the reaction Ru(acac)3* → Ru(acac)2* + acac* on Ru(10-11) (acac: acetylacetonate) was studied in harmonic transition-state theory on rev-vdW-DF2 (remark: this method missed its lab check on barriers), where its log10(k_rev/s⁻¹) at 300 °C, per site at unit coverages equals 1.1 and its log10 of the reactive sticking probability at 300 °C equals 0.0.
Within harmonic transition-state theory on optB88-vdW//rev-vdW-DF2, AlBr3(ads) → AlBr2(ads) + Br(ads) on the Mo(110) surface (remark: the same calculation in rev-vdW-DF2 missed its lab check on barriers; the barrier may be too low, as DFT didn't follow the whole path; no saddle, as the path falls straight to the products; a reactant or product has no intact minimum) is found to have a log10(k_rev/s⁻¹) at 300 °C, per site at unit coverages of 8.4.